crystal, system, method, remark, adsorption energy referenced to half a gas-phase B2H6 molecule [eV]
"BH3 adsorbed on Si(111), with one H on each top Si atom", "coverage 0.87 per nm², intact", r2SCAN+rVV10, not checked against measurements, 0.25